| Compound | Symmetry | Method | Fermi-level density of states [per eV per atom] |
|---|---|---|---|
| Ni2 Ru1 Sc3 | P4/mmm, No. 123 | r²SCAN | 0.59 |
| Ti1 V5 | C2/m, No. 12 | r²SCAN | 0.89 |
| Ni5Si3 | P63/mcm | r²SCAN | 0.38 |
| Y12Fe6Sn | Im-3 | r²SCAN | 0.89 |
| Au3 Sb2 | C2/c, No. 15 | r²SCAN | 0.37 |
| Sc2Ir4AlSi3 | P-4m2 | r²SCAN | 0.64 |
| Ba1 Sr2 Zn3 | P4/mmm, No. 123 | r²SCAN | 0.65 |
| Co2 Ga1 Ge1 | P4/mmm, No. 123 | r²SCAN | 0.30 |
| Eu1 Na1 S2 | R-3m, No. 166 | r²SCAN | 0.63 |
| Ti3ZnIn | C2/m | r²SCAN | 0.62 |
| Bi1 Sb2 | C2/m, No. 12 | r2SCAN+rVV10 | 0.016 |
| Bi1 La3 Te2 | P-3m1, No. 164 | r2SCAN+rVV10 | 0.53 |
| Mg8 Ru1 Zn2 | C2/m, No. 12 | r²SCAN | 0.44 |
| As2 Bi3 Sc6 Te1 | C2/m, No. 12 | r²SCAN | 0.28 |
| Sc2FeGa3 | P-1 | r²SCAN | 0.53 |
| ordered Ba0.125Sr0.875NbO3 | Pm-3m, No. 221 | r²SCAN | 0.25 |